First-principles data

Q: What does DFT-PBEsol give for a Ni3V(100) slab (Pmmn) (6.1 Å film)?
A: The surface formation energy is 2.53 J/m^2.

Q: What does HISS give for Li_{Na} (site 2 of 2) in BiNa2KBr6 (R3) (1 in 6)?
A: The calculated maximum gap around the Fermi energy is 4.726 eV and the calculated ε(lowest unoccupied) − ε(highest occupied) is 4.726 eV.